Calculated properties

We ran LAK with a full core hole on r2SCAN geometries on an O atom (neighbours Ga at 1.82 Å (which has 4 O), Ga at 1.83 Å (4 O), Zn at 2.05 Å (5 O)) in amorphous multicomponent oxide with In, Ga and Zn cations in a mole ratio of 5:1:3 (defect-free, quenched sample 2, 1 eV broadening, energy scale calibrated to ZnO's measured peak) (remark: not checked against measurements; a learned potential made the glass) and found that its O K-edge peak absorption cross section (single peak) is 1.38 Mb. When Si3N4 (P63/m) (β-Si3N4-type structure, in tension along [0001], other stresses relaxed) is calculated with r2SCAN, the lowest phonon frequency at 20% tensile strain (small-supercell wavevectors, translational modes excluded, negative if imaginary) is 4.36 THz. We ran rev-vdW-DF2 on 5-atom tin cluster on the (111) surface of silicon, each top Si atom capped by one H (lowest form found, unreacted with the surface) (remark: the same calculation in r2SCAN+rVV10 missed its lab check; rests on an intact structure that is metastable against reacting with the surface; the program warned about an electronic state) and found that its average binding energy per atom of the supported cluster, free-atom reference (positive = bound) is 2.58 eV. We ran PBEsol on wurtzite AlN with Mg on 16.7% of the cation sites and Ta on 8.33% of the cation sites ((0001) film at +1% biaxial strain, one quasi-random Al36Mg8Ta4N48 cell) (remark: the same calculation in r2SCAN+rVV10 missed its lab check) and found that its ion-clamped dielectric constant perpendicular to c is 5.00 and its optical dielectric constant along the c-axis is 5.32. When the reaction MoO2Br2 → MoBr* + O* + O* + Br* (in which further bonds part too) on Mo (110), bare (1.12 nm² cell, gas at 10 Pa) is calculated with transition-state theory on optB88-vdW//r2SCAN+rVV10 (remark: r2SCAN+rVV10 missed its lab check on sticking probabilities; an upper limit; no saddle was found), the log10 γ (γ = reaction probability per collision) at 250 °C is 0.0. When an ordered alloy formed by replacing 1 out of every 2 Ga atoms with Sc in GaN (gallium(III) nitride) (P6₃mc, hexagonal) (wurtzite structure, neutral GaScN2 cell of symmetry P3m1, Sc fills whole (0001) planes, in shear on (10-10) along [-12-10], other stresses relaxed) is calculated with HSE06 on r2SCAN geometries (remark: on a coarse k-mesh that may miss the band edges), the Eg at the highest stress reached in r2SCAN (highest filled to lowest empty state, 0 if the impurity supplies carriers) is 2.75 eV. When a H dopant on a N site (H_{N}) in 2H-aluminum nitride (charge -1, 1 unpaired electron, H relaxed off the site, like an interstitial beside a vacancy, no free-carrier scattering, averaged over directions) is calculated with HSE06 (partly with r2SCAN force constants) + T-matrix and Boltzmann transport (remark: the same calculation in r2SCAN missed its lab check on dopants that give free carriers; the defect's scattering is probably a little low; leaves out scattering by the defect's spin or reorientation; the change in the bonds probably reaches beyond the atoms calculated; rough, as it's largely extrapolated to long waves; from a small supercell, whose images affect the defect strongly; rough, as a distortion around the defect is nearly unstable), the lattice thermal conductivity at 300 K for a defect concentration of 1 × 10²¹ cm⁻³ is 30.8 W/m·K. When O in place of one Ti atom 0.2 Å below the Si/Ti-terminated Ti5Si3(0001) surface (O relaxes off the site) is calculated with rev-vdW-DF2, the height of O relative to the top atomic plane of the clean surface is -1.46 Å, the distance of O from the ideal lattice position is 2.32 Å, the distance from the oxygen atom to its nearest titanium neighbor is 2.05 Å, the atoms-in-molecules (AIM) charge of oxygen is -1.33 e and the maximum host-atom displacement Δr_max is 0.37 Å. We ran DD-PBE0 on H interstitial defect in a low-density amorphous InGaZnO₄ network (5.53 g cm⁻³) (mean over sites) (remark: a learned potential made the glass; not checked against measurements) and found that its E_CBM − ε(+1/-1) (hydride only for q = -1) is -0.24 eV. We ran binary-encounter-Bethe (BEB) theory on Hartree-Fock orbitals with an ωB97M-V threshold on gaseous BBr2I (name: dibromoiodoborane) (remark: not checked against measurements) and found that its total cross section for ionization by electron impact at 10 eV is 0.0420 Å², its total cross section for ionization by electron impact at 12 eV is 0.782 Å², its total cross section for ionization by electron impact at 15 eV is 3.07 Å², its total cross section for ionization by electron impact at 20 eV is 6.84 Å², its total cross section for ionization by electron impact at 30 eV is 11.2 Å² and its total cross section for ionization by electron impact at 50 eV is 14.0 Å². We ran LDA on polar orthorhombic (Pca21) Hf0.5Zr0.5O2 ((001) film at +1% biaxial strain, one quasi-random Hf16Zr16O64 cell, lowest unconstrained path found for polarization reversal in 32 formula units) (remark: not checked against measurements; the path passes a structure below both polar states; the saddle is unconfirmed) and found that its activation barrier for ferroelectric switching is 35.8 meV per formula unit. We ran r2SCAN+rVV10 on atomic H adsorbed on bare α-Al2O3(0001) (coverage 0.73 per nm²) and found that its slab deformation energy is 2.18 eV, its interaction energy of adsorbate and substrate frozen in their adsorbed geometries is -3.38 eV, its nonlocal dispersion contribution to the adsorption energy is -0.04 eV, its ΔZPE_ads is 0.33 eV and its highest adsorbate harmonic frequency is 3576 cm⁻¹. When As on Si's site next to interstitial O in 4H-SiC (P63mc) (4H polytype, charge 0, spin 1/2, on the quasi-cubic site of Si, about C1 symmetry, nucleus: C with 4 Si at 1.88 to 1.90 Å, 3.6 Å from the atom with the most spin) is calculated with r2SCAN on HSE06 geometries (remark: this charge is never the stable one; probably depends on the cell's size; in a test radical the isotropic part was over 25% off the all-electron value), the ¹³C Fermi contact term a is 30.4 MHz and the dipolar part of the ¹³C hyperfine interaction, (A∥ − A_iso)/2 is 0.25 MHz. We ran PBEsol ΔSCF on r2SCAN geometries on the N-F pair (N_{O}–Fᵢ) in α-quartz silicon dioxide (P3₂21, trigonal) (charge 0, atom: Si with 3 O at 1.61 Å and 1 N at 1.71 Å, 1.7 Å from the defect) (remark: such values missed their lab check; the frozen core may make Si's shifts 10 to 20% too large) and found that its Si 2p BE shift vs. pristine crystal is -0.24 eV. When the gas-phase ion-pair dissociation e⁻ + SiH₃(CF₃) → SiH₂(CF₃)⁺ (rearranged) + H⁻ + e⁻ is calculated with CCSD(T)//ωB97X-D3(BJ) (remark: not checked against measurements), the 0 K thermochemical limit for the reaction is 9.89 eV. When an O vacancy near the interface of HfO₂/SiO₂ on the (001) surface of Si (2.7 Å into the amorphous HfO2 from interface 2, the first interface of SiO2 with HfO2, at a site bonded to 3 Hf) is calculated with HSE06 (remark: one site in one model; a lower structure may be missing; this method missed its lab check), the effective U for charge state +1 is 0.09 eV. When substitutional N on the O site in amorphous In-Ga-O (In:Ga = 1:2) (at an O site originally bonded to Ga at 1.78 Å, In at 2.05 Å, In at 2.12 Å, Fermi level at the conduction band minimum, against ½N2 and ½O2) is calculated with HISS (remark: a learned potential made the glass; not checked against measurements, and a related check on crystals missed; a single hole may be bound too weakly; one site in one model), the E_f (q = 0) is 4.74 eV. When the initial uptake of (1-ethyl-1,4-cyclohexadiene)(ethylbenzene)ruthenium after the inhibitor trimethoxy(propyl)silane (100 Pa; a full layer wherever it stays) on pristine TiN(100) against an amorphous SiO₂ surface carrying 4.1 OH groups per nm² (precursor at 10 Pa) is calculated with transition-state theory on optB88-vdW//r2SCAN+rVV10 (no better than guessing on published processes) (remark: r2SCAN+rVV10 missed its lab check on sticking probabilities; first steps on ideal surfaces, not a film's selectivity; one patch of a glass that a learned potential made; the reference surface relaxed to a lower form; the slab has a lower form; this approach missed its lab check on selectivity; uptake on SiO2 is rough; uptake on TiN(100) may be too low), the orders of magnitude in uptake-rate ratio, TiN(100) over SiO₂, at 150 °C is -23.4, the orders of magnitude in uptake-rate ratio, TiN(100) over SiO₂, at 250 °C is 21.2 and the orders of magnitude in uptake-rate ratio, TiN(100) over SiO₂, at 350 °C is 17.9. We ran r2SCAN on a Ga atom (bonded to 5 O; 3.57 Å from the defect) at interstitial H (charge -1; as H on metal; nearest metals Ga at 1.6 Å, Ga at 1.9 Å, Ga at 2.8 Å, Ga at 2.9 Å and Ga at 2.9 Å) in glassy Ga₂O₃ (remark: not checked against measurements; a learned potential made the glass; usually not the lowest form at this charge; without the cell's charged background, about 0.2 eV higher per unit of positive charge; with the core hole its sign may differ) and found that its initial-state Ga 1s core-level binding energy shift relative to the Ga average in the defect-free film is -0.34 eV and its initial-state contribution to the Ga 1s binding energy shift, referenced to the same atom with no defect present is -0.23 eV. We ran DD-RSH-CAM on a substitutional Mn dopant (Mn_{Ge}) in diamond-cubic germanium (Fd3̄m, cubic) (remark: an unsure finite-size correction; not converged with the cell's size; spin-orbit coupling matters here, and is left out; less sure for a partly filled d or f shell; this method missed its lab check) and found that its charge-state transition level (1-/0) referenced to the VBM is 0.07 eV and its charge-state transition level (1-/0) under the CBM is 0.64 eV. As measured, Ge (Fd-3m) has a defect level above the valence band of 0.16 eV (for Mn, 300 K, acceptor) and a defect level below the conduction band of 0.35 eV (for Mn, acceptor). We ran transition-state theory on PBEsol with r2SCAN+rVV10's prefactor on a single rhodium adatom on one pseudomorphic layer of Rh on Ir(111) (remark: not checked against measurements; functionals disagree on its spin; the added element's arrangement is assumed) and found that its Γ_hop per path in the easiest direction at 25 °C is 3.8e+09 s⁻¹, its Γ_hop per path in the easiest direction at 100 °C is 1.3e+10 s⁻¹ and its Γ_hop per path in the easiest direction at 250 °C is 5.8e+10 s⁻¹. We ran r2SCAN with HSE06 band edges on a substitutional Cd dopant (Cd_{C}) in C (carbon) (Fd3̄m, cubic) (in the growth that favours it most, with chemical potentials relative to the elements of 0 eV for Cd and 0.12 eV for C) (remark: not converged with the cell's size; the defect may not keep this charge in a larger cell; an unsure finite-size correction; not checked against measurements) and found that its formation energy at the VBM for charge state +3 is 14.63 eV. When Ti at an interstitial site (Tiᵢ) in ordered Hf₀.₅Zr₀.₅O₂ (Cmmm, orthorhombic) is calculated with G₀W₀@r2SCAN + r2SCAN relaxation energies (remark: a lower state may be missing; less sure for a partly filled d or f shell; the carriers may be the host's own; a charge may not be stable; the host's gap may be too narrow; a doubtful quasiparticle; not converged with the cell's size; not checked against measurements), the charge-state transition level (2-/1-) referenced to the VBM is 5.26 eV. When an In atom (bonded to 6 O; 3.75 Å from the defect) at interstitial H (charge -1; as H on metal; nearest metals Zn at 1.6 Å, In at 1.9 Å, In at 2.4 Å, In at 3.1 Å and In at 3.2 Å) in amorphous multicomponent oxide with In, Ga and Zn cations in a mole ratio of 4:2:3 is calculated with LAK on r2SCAN geometries (remark: such values missed their lab check, which had only other elements; a learned potential made the glass; usually not the lowest form at this charge; includes a lasting rearrangement of the glass), the ¹¹⁵In quadrupole coupling C_Q (eQV_zz/h) is -187 MHz. We ran r2SCAN+rVV10 on Mo(NtBu)2(NMe2)2 adsorbed on hydroxylated anatase TiO2(001), with 4.7 terminal OH per nm² (coverage 0.39 per nm², intact) (remark: the real surface's reconstruction is left out) and found that its d_min(Mo_ads-O_surf) is 2.21 Å, its d_min(N_ads-Ti_surf) is 2.17 Å, its largest Mo-N bond length change, adsorbed minus free molecule is 0.156 Å and its largest C-N bond length change, adsorbed minus free molecule is 0.027 Å. We ran ωB97X-D3(BJ) on gaseous ZrCl3(OSiMe3)⁺ (doublet, cation of: trichloro(trimethylsiloxo)zirconium) and found that its Hirshfeld spin population on the trimethylsiloxo ligand is 0.99. When the aqueous cleavage of the Si-O bond of SiH(SiH3)2-OH (a cluster model of silicon) by HF with H3O⁺ (3 further explicit waters, etchant at 1 mol/L, its parts already together, associative path) is calculated with B3LYP-D4/C-PCM (remark: this method missed its lab check), the Gibbs free energy at 25 °C of the upper point relative to the lower point (points taken from the ωB97M-V barrier) is 48.4 kJ/mol. We ran r2SCAN + dilute-defect thermodynamics on Al on the Zr site (Al_{Zr}) in Al₃Zr (zirconium trialuminide) (Pm3̄m, cubic) (remark: not checked against measurements) and found that its low-T effective defect formation energy, E_f^eff, for the on-stoichiometry crystal is 1.56 eV. We ran r2SCAN+rVV10//rev-vdW-DF2 on the surface reaction CH₂CHCH₂(ads) + O(ads) → CH₂CHCH(ads) + OH(ads) on Rh(211) (remark: not checked against measurements; the slab's lower magnetic state isn't used) and found that its reaction energy at infinite separation of the adsorbed species is 0.03 eV. We ran B2GP-PLYP-D3(BJ)//ωB97X-D3(BJ) on the electron-induced heterolytic cleavage SbO₂Cl → SbOCl⁺ + O⁻ in the gas phase (remark: not checked against measurements) and found that its 0 K thermochemical limit for the reaction is 10.90 eV. We ran rev-vdW-DF2 on surface-bound WOI on silicon-terminated tetragonal WSi₂(112) and found that its d_min(W–Si), adsorbate W to surface Si is 2.52 Å, its shortest bond between an W atom of the adsorbate and an W atom of the surface is 3.17 Å, its d_min(O–Si), adsorbate O to surface Si is 1.69 Å, its d_W–I of the adsorbed species is 2.67 Å and its d_W–O of the adsorbed species is 1.94 Å. We ran PBEsol + a Boltzmann-Landauer line model on a polycrystalline CsCl-type IrAl interconnect line with a 2 nm nonconducting liner (trench twice as deep as wide, 295 K, diffuse walls, grains as long as the conductor is wide) (remark: not checked against measurements; some of the line model's inputs missed their lab checks; the grain boundaries' resistance may not be converged) and found that its R_line per unit length at trench CD = 10 nm is 14500 Ω/μm, its R_line per unit length at trench CD = 15 nm is 2880 Ω/μm, its R_line per unit length at trench CD = 20 nm is 1030 Ω/μm and its R_line per unit length at trench CD = 50 nm is 54.6 Ω/μm.